First-principles data

Formula	Symmetry	System	Theory	Result
TaSi2	No. 180	Fe diffusion via vacancies, substitutional on the Ta site, paired with V_Ta	optB86b-vdW on r²SCAN geometries	magnetic moment of Fe (in the lowest state) 0 μB
Ta2C	No. 164	Fe_Ta defect	optB86b-vdW on r²SCAN geometries	magnetic moment of Fe 1.87 μB